monoclinic SnPb6GeSe8 (Cm, #8) / hybrid DFT (HSE06) (remark: doubtful: it includes the strain energy of another functional's geometry) / energy of mixing ΔE_mix (reference states: Pb3GeSe4 and SnPb3Se4, both in space group C2/m) -0.322 meV per atom